Computed values

Formula, Space group, Case, Method, Remark, ²⁹Si a_iso [MHz], ²⁹Si anisotropic hyperfine parameter b (with A∥ = a + 2b) [MHz]
diamond cubic Si, Fd-3m, "Mg on Si's site, charge 0, spin 1, about C3v symmetry, nucleus: Si with 3 Si at 2.33 Å and 1 Mg at 2.49 Å, 4.18 Å from the atom with the most spin", r2SCAN on HSE06 geometries, "rough, as it's sensitive to the k-mesh; the isotropic part lacks core polarization", 2.97, 0.36